a free-standing (011) film of 8 cation layers cut from monoclinic (P21/c) ZrO2, with 4 H2O taken up on each face per 38 Å² cell
functional: r2SCAN+rVV10
remark: not checked against measurements; some molecules are loosely bound and turn easily; sensitive to the arrangement of H; the k-mesh can miss a band edge
ionisation energy (mean of both faces): 5.38 eV
electron affinity (mean of both faces): 1.13 eV
calculated band gap (counting any surface states): 4.24 eV

freestanding GeO2 thin film with (001) surfaces and 6 cation layers derived from the orthorhombic α-PbO2-type structure (Pbcn), clean slab, indexed to a 4.3 × 5.3 × 4.8 Å bulk cell
functional: one-shot HSE06 on r2SCAN+rVV10 orbitals and geometries
remark: this method missed its lab check; the k-mesh can miss a band edge
ionisation energy (from the bulk band edge, mean of both faces): 8.95 eV

10-cation-layer free-standing (11-20) slab of hexagonal wurtzite AlN (P63mc), both in-plane lattice parameters strained by -2%, bare faces
functional: r2SCAN+rVV10
remark: not checked against measurements; the k-mesh can miss a band edge
ionisation energy (mean of both faces): 6.05 eV
electron affinity (mean of both faces): 2.36 eV
calculated band gap (counting any surface states): 3.70 eV

a free-standing (001) film of 6 cation layers cut from antipolar orthorhombic (Pbca) HfO2, indexed on a 10.0 × 5.2 × 5.0 Å cell, at +1.5% biaxial strain, bare
functional: r2SCAN+rVV10
remark: the same calculation in HSE06 missed its lab check; the k-mesh can miss a band edge
ionisation energy (from the bulk band edge, mean of both faces): 7.43 eV

freestanding SnO2 thin film with (110) surfaces and 4 cation layers derived from the orthorhombic α-PbO2-type structure (Pbcn), clean slab, indexed to a 4.7 × 5.7 × 5.2 Å bulk cell
functional: r2SCAN+rVV10
remark: not checked against measurements; the k-mesh can miss a band edge
ionisation energy (mean of both faces): 7.44 eV
electron affinity (mean of both faces): 5.72 eV
calculated band gap (counting any surface states): 1.71 eV

a free-standing (010) film of 6 cation layers cut from polar orthorhombic (Pca21) Hf0.5Zr0.5O2, polar axis c, Hf and Zr in alternate planes, with 1 HCl taken up on each face per 27 Å² cell
functional: one-shot HSE06 on r2SCAN+rVV10 orbitals and geometries
remark: this method missed its lab check; sensitive to the arrangement of H; the k-mesh can miss a band edge
ionisation energy (from the bulk band edge, mean of both faces): 9.02 eV

self-supporting (001)-cut sheet of tetragonal anatase (I41/amd) TiO2 made up of 6 layers of cations, both in-plane lattice parameters strained by +2%, bare faces
functional: one-shot HSE06 on r2SCAN+rVV10 orbitals and geometries
remark: this method missed its lab check; the k-mesh can miss a band edge
ionisation energy (from the bulk band edge, mean of both faces): 7.76 eV

11-cation-layer free-standing (11-20) slab of hexagonal wurtzite ZnO (P63mc), nothing adsorbed on either face
functional: one-shot HSE06 on r2SCAN+rVV10 orbitals and geometries
remark: not checked against measurements; the k-mesh can miss a band edge
ionisation energy (mean of both faces): 7.30 eV
electron affinity (mean of both faces): 4.56 eV
calculated band gap (counting any surface states): 2.75 eV

10-cation-layer free-standing (0001) slab of hexagonal wurtzite GaN (P63mc), 2×2 lateral supercell (A = 35 Å²), F⁻ anions added on the positive polar face and H⁺ cations on the negative one, 3 per face
functional: one-shot HSE06 on r2SCAN+rVV10 orbitals and geometries
remark: not checked against measurements; sensitive to the arrangement of H; the k-mesh can miss a band edge
ionisation energy (polarization's positive face): 8.15 eV
ionisation energy (polarization's negative face): 4.41 eV
electron affinity (polarization's positive face): 5.30 eV
electron affinity (polarization's negative face): 1.57 eV
calculated band gap (counting any surface states): 2.85 eV

freestanding (001)-oriented HfO2 thin film 6 cation layers thick, cut from the ferroelectric orthorhombic Pca2_1 phase, c-axis polarization, 1×2 cell (52 Å²) containing 1 O vacancy and 2 Dy in place of Hf, the dopants in the outermost cation plane on the P− side, with 2 OH⁻ adsorbed on P+ and 2 H⁺ on P−
functional: r2SCAN+rVV10
remark: not checked against measurements; sensitive to the arrangement of H; the k-mesh can miss a band edge; 4f levels left out
ionisation energy (polarization's positive face): 6.85 eV
ionisation energy (polarization's negative face): 5.88 eV
electron affinity (polarization's positive face): 2.87 eV
electron affinity (polarization's negative face): 1.89 eV
calculated band gap (counting any surface states): 3.99 eV

a free-standing (100) film of 6 cation layers cut from polar orthorhombic (Pca21) HfO2, polar axis c, 1×2 cell, bare, doped with 1 La for Hf and 1 interstitial H per 51 Å² cell, dopants in the second cation layer
functional: one-shot HSE06 on r2SCAN+rVV10 orbitals and geometries
remark: not checked against measurements; includes a lasting rearrangement of the host; includes a move of the H to the surface; the k-mesh can miss a band edge
ionisation energy (face near the dopants): 7.60 eV
ionisation energy (far face): 8.45 eV
electron affinity (face near the dopants): 2.21 eV
electron affinity (far face): 3.06 eV
calculated band gap (counting any surface states): 5.39 eV

a free-standing (101) film of 6 cation layers cut from tetragonal (P42/nmc) HfO2, indexed on a 3.6 × 3.6 × 5.2 Å cell, bare, doped with 2 Al for Hf and 1 O vacancy per 45 Å² cell, dopants in the middle layers
functional: r2SCAN+rVV10
remark: not checked against measurements; the doped film is only metastable; the k-mesh can miss a band edge
ionisation energy (face with the higher vacuum level): 7.07 eV
ionisation energy (face with the lower vacuum level): 6.97 eV
electron affinity (face with the higher vacuum level): 3.00 eV
electron affinity (face with the lower vacuum level): 2.91 eV
calculated band gap (counting any surface states): 4.06 eV